Calculated properties

Crystal, Symmetry, System, Theory, Energy relative to the unstrained cell [meV/atom], "Mean in-plane stress, positive in tension [GPa]"
Nd₂CuO₄, "I4/mmm, No. 139", biaxially strained by -0.75% in the (001) plane, CHGNet 0.3.0 (machine-learned potential), 1.401, -2.242